[MS2] (110) HP3-silicon disulfide surface, 14.0 Å film: electron affinity = 4.16 eV